Simulation summary

formula; space group; functional; result
triclinic InGa3Se5; #1; the study of doping limits (r²SCAN+rVV10, against HSE06's band edges); "EF − EV at the p-type doping limit 0.57 eV; n-type dopability limit below the conduction-band minimum (CBM) 1.31 eV; lower of the n-type and p-type doping limits 0.57 eV"
hexagonal VN(10-12) surface; #194; DFT-r2SCAN; surface energy γ 2.6 J/m²